Calculated properties

According to r2SCAN, Li2MgZnBi2 (P-4m2) (remark: without LO-TO splitting) has a highest zone-center phonon frequency of 330 cm-1.
At the PBEsol level, V2Au (C2/m) (-1.6% uniaxial strain along [001]) (remark: without LO-TO splitting) shows a highest zone-center phonon frequency of 312 cm-1.